DFT results

Formula  Symmetry  System  Theory  Remark  Result
Bi2Sb4S3Te6  Cm  2D sheet, 1 layer  HLE16  doubtful  electron affinity χ 5.4 eV
Sn4Rh  C2/m  V(Sn)⁰, 30-atom cell  r2SCAN meta-GGA  -  average outward displacement of the defect's nearest neighbors 0.200 Å; largest displacement of a host atom 0.502 Å
L12 Co3Ti  -  Fe(Co), 1 in 24  r2SCAN meta-GGA  doubtful  density of states N(E) averaged over approximately E_F ± 0.4 eV 0.728 states/eV per atom; spin polarization near the Fermi level -87.16 %; largest local magnetic moment (spin contribution) 2.467 μB
In3B2As4Sb  P1  S(As) (site 2 of 4), 1 in 16  DFT (PBEsol)  -  computed E_LUMO − E_HOMO 0.000 eV
ordered InP0.5As0.5  Pmm2  V(In)⁰ (site 3 of 5), 32-atom cell, from the pure elements  HSE06 hybrid DFT  doubtful: it includes the strain energy of another functional's geometry  defect formation enthalpy ΔH_f 4.5 eV
(11-20)-oriented BiSrO3 surface  R-3  6.1 Å film  HSE06 hybrid DFT  -  computed direct band gap 2.291 eV
BaZn2Al  R-3m  -  DFT (PBEsol)  -  E_form -0.2 eV atom⁻¹
1T-HfTe2  P-3m1  Fe substituting for Hf, 1 in 9  rVV10  -  density of states N(E) averaged over approximately E_F ± 0.4 eV 0.378 states/eV per atom; spin polarization near the Fermi level -16.51 %; total spin magnetic moment of the cell 1.371 μB; largest local magnetic moment (spin contribution) 1.654 μB
BaO2 (barium peroxide)  Pnma  -  HSE06 hybrid DFT  -  median of the energy distribution of optical transitions 10.95 eV
GaKTe2  C2/m  -  r2SCAN meta-GGA  -  atomic volume 31 A^3/atom
(010)-oriented MgLiCl2Br surface  P21/m  9.4 Å film  HSE06 hybrid DFT  -  electron affinity χ 2.0 eV
(001)-oriented ZnIrLa surface  Pnma  12.3 Å film  optB88-vdW  doubtful: it includes the strain energy of another functional's geometry  surface energy σ 1.3 J m-2
AgPtSr4  P4/mmm  Cd(Ag), 1 in 4  EV93  -  density of states N(E) averaged over approximately E_F ± 0.4 eV 0.749 states/eV per atom
Tl2CaI4  C2/m  -  SevenNet-l3i5 (machine-learned potential)  -  Hill-averaged shear modulus G_H 5.69 GPa; aggregate Young's modulus Y (VRH) 15.04 GPa; ν_H 0.321; longitudinal acoustic velocity (polycrystalline average) 2.030 km s⁻¹; speed of sound (shear waves, polycrystal) 1.042 km s⁻¹; θ_D from elastic constants 98.96 K
Ti5HfN4O6  Cm  S(N) (site 1 of 4), 1 in 12  DFT (PBEsol)  -  substitution energy 1.1 eV
Zn2Ti3O  P4132  Al(Zn), 1 in 8  r2SCAN meta-GGA  -  substitution energy -0.6 eV
Ag3CsBr6  P1  Ag(i)⁰, 30-atom cell, from the pure elements  DFT-LDA  doubtful: it includes the strain energy of another functional's geometry  defect formation enthalpy ΔH_f -0.5 eV
(110)-oriented CoKRb2H6 surface  Fm-3m  11.7 Å film  BEEF-vdW  -  ionisation energy 2.9 eV
(001)-oriented InMgCa surface  Pnma  8.7 Å film  AM05  doubtful: it includes the strain energy of another functional's geometry  surface energy σ 0.9 J m-2
(100)-oriented PtFe2Ta surface  I-4m2  5.6 Å film  optB88-vdW  -  work function Φ 4.4 eV
Pd2Ge2S4TeSe  Cm  -  mBEEF  -  computed E_g 1.4 eV
FeCr2MnMo2  C2/m  -  PET-OMat-S (machine-learned potential)  -  mixing enthalpy with respect to R-3m Mo2Cr3Fe and R-3m Mo2Mn3Fe -12.69 meV per atom
Bi2TeSe3Cl8  P1  -  r2SCAN+D3(BJ)  doubtful  electron effective mass 3.34 mₑ
Al5As4Bi  I-4  -  DFT (PBEsol)  doubtful  electron effective mass 0.31 mₑ